A Zn atom (with a share of the trapped electrons; neighbours O at 1.92, 1.93 and 2.03 Å; nearest metal In at 2.65 Å; 4.23 Å from the defect) at interstitial H (charge -1; as a hydroxyl; nearest metals Ga at 2.5 Å, Zn at 2.6 Å, Zn at 2.7 Å, In at 2.7 Å and Zn at 2.8 Å) in a-InGaZnO₄ obtained at a quenching rate of 270 K ps⁻¹ was studied in HSE06 on r2SCAN geometries (remark: such values missed their lab check; a learned potential made the glass; it may ionize in a larger cell; metals trap two of the electrons, and in HSE06 such forms are almost never as stable as charge +1; includes a lasting rearrangement of the glass), where its ⁶⁷Zn quadrupole coupling C_Q (eQV_zz/h) equals -25.7 MHz and its asymmetry parameter η of the electric field gradient tensor equals 0.45.